Calculated properties

Crystal & Space group & Case & Method & Remark & Result \\
\hline
GdNi$_2$O$_4$ & I4$_1$/a, No. 88 & O$_{i}$ (q = 0) center, 28-atom cell, chemical potentials of the pure elements & DFT-r2SCAN & doubtful: it includes the strain energy of another functional's geometry & defect formation enthalpy ΔH$_f$ 2.2 eV \\
Pt$_7$Sb & Fm-3m, No. 225 & In$_{Sb}$ center, 25% In substitution & DFT (LDA) & - & mean density of states in a window of roughly ±0.4 eV centred on E$_F$ 1.002 states/eV per atom \\
CaY2Se4 & P2/m & Te substituting for Se (5-fold site), 1 in 16 & DFT (LDA) & doubtful: it includes the strain energy of another functional's geometry & energy of substitution 1.0 eV \\
Ta$_3$TiV$_8$ & P3m1, No. 156 & - & DFT-r2SCAN & - & mean density of states in a window of roughly ±0.4 eV centred on E$_F$ 1.218 states/eV per atom \\
BrCl$_5$Cs$_2$Os & I4mm, No. 107 & - & DFT-r2SCAN & doubtful: the cell's symmetry or starting geometry may have kept it from a lower structure & mean density of states in a window of roughly ±0.4 eV centred on E$_F$ 0.365 states/eV per atom; spin polarization near E$_F$ -99.57 % \\
Hf$_6$In$_2$S(111) surface & Fm-3m, No. 225 & 21.0-Å-thick slab & DFT-PBEsol & - & specific surface energy 2.1 J m⁻² \\
Ag2CuSnS4 & I-4 & - & DFT-HSE06 & - & mean density of states in a window of roughly ±0.4 eV centred on E$_F$ 0.505 states/eV per atom \\
Ag$_3$AsSe$_4$ & P-43m, No. 215 & Ag$_{Se}$ (q = 0) center, 32-atom supercell & AM05 & - & mean density of states in a window of roughly ±0.4 eV centred on E$_F$ 0.371 states/eV per atom \\
Cs$_2$F$_4$O$_2$W & C2/m, No. 12 & - & DFT-r2SCAN & - & unit cell dimension a 11.07 Å; lattice parameter b 6.216 Å; length of lattice vector c 5.007 Å \\
ScTi2Al4 & I4/mmm & neutral H interstitial, 28-atom cell, from the pure elements & PET-MAD-S 1.6 (machine-learned potential) & - & defect formation enthalpy ΔH$_f$ -0.5 eV \\
AlCoIr$_2$ & - & (11-20) film, t ≈ 8 Å, outermost Al atoms replaced with Ag & DFT-HSE06 & - & mean density of states in a window of roughly ±0.2 eV centred on E$_F$ 0.442 states/eV per atom; spin polarization near E$_F$ 5.79 %; maximum local spin moment 2.216 μ_B \\
AgAuCs$_2$Te$_2$(11-20) surface & P-6m2, No. 187 & 4.7-Å-thick slab & DFT (LDA) & - & computed direct band gap 2.053 eV \\